Calculated properties

Pm-3m LaB6(111)/Cm InGa3N4(010) [wurtzite (11-20)] by r²SCAN+rVV10 => closest atomic contact across the interface 1.54 angstrom, interface dipole -0.16 eV
Pm-3m LaPb3(100)/Pm-3m NdHg(110) by r²SCAN+rVV10 => interface separation energy 1.61 J m-2, closest atomic contact across the interface 3.03 angstrom, work function difference (LaPb3 minus NdHg) 0.61 eV